{"compound": "Ag", "system": "(001) film, about 8 Å thick, with Pd for the outermost Ag", "method": "LDA", "work function Φ [eV]": 5.42}
{"compound": "ScLaGe (100) surface", "space_group": "I4/mmm", "system": "8.6 Å film", "method": "r2SCAN", "work function Φ [eV]": 3.07}
{"compound": "Nb₃Ti₂CN₄ (010) surface", "space_group": "Immm", "system": "6.5 Å film", "method": "PBE", "work function Φ [eV]": 3.09}
{"compound": "CoMnP (010) surface", "space_group": "Pnma", "system": "3.4 Å film", "method": "PBEsol", "work function Φ [eV]": 4.61}
{"compound": "InTe (001) surface", "space_group": "Fm3̄m", "system": "12.6 Å film", "method": "r2SCAN+SOC", "work function Φ [eV]": 4.39}
{"compound": "ordered Sn₀.₅Ge₀.₅O₂", "system": "thin film exposing the (010) face, about 7 Å thick (on the ordered crystal's own axes), with Se for the outermost O", "method": "PBEsol", "work function Φ [eV]": 4.96}
{"compound": "CuCoCr (100) surface", "space_group": "Imm2", "system": "5.0 Å film", "method": "optB88-vdW", "remark": "doubtful", "work function Φ [eV]": 4.57}
{"compound": "C40 VSi₂ (0001) surface", "system": "10.6 Å film", "experiment": "VSi2 (P6222): work function 3.2 eV (298 K)", "method": "r2SCAN", "remark": "doubtful", "work function Φ [eV]": 4.08}
{"compound": "L10 PtPd (101) surface", "system": "9.1 Å film", "method": "PBE", "work function Φ [eV]": 5.45}
{"compound": "ordered Sc₂S₁.₅Se₁.₅", "system": "neutral missing S atom (3-fold site) in a sheet, 20-atom cell", "method": "PBE", "remark": "doubtful", "work function Φ [eV]": 4.77}
{"compound": "fluorite-type NiSi₂ (111) surface", "system": "15.7 Å film", "experiment": "NiSi2 (Fm-3m): work function 5.03 eV", "method": "PBE", "work function Φ [eV]": 4.60}
{"compound": "TiGeSi", "space_group": "C2/c", "system": "(001) surface, 6.5 Å film", "method": "revPBE", "work function Φ [eV]": 3.63}
{"compound": "Ni₄VZr (100) surface", "space_group": "C2/m", "system": "11.7 Å film", "method": "LDA", "work function Φ [eV]": 4.93}
{"compound": "MnVO4", "space_group": "Cmmm", "system": "(100) surface, 9.5 Å film", "method": "PBE", "work function Φ [eV]": 6.43}
{"compound": "ordered In₀.₅Ga₀.₅Te (112̄0) surface", "space_group": "R3̄m", "system": "8.4 Å film", "method": "PBEsol", "work function Φ [eV]": 4.60}
{"compound": "WGeSi (110) surface", "space_group": "I4mm", "system": "11.5 Å film", "method": "rev-vdW-DF2", "work function Φ [eV]": 4.60}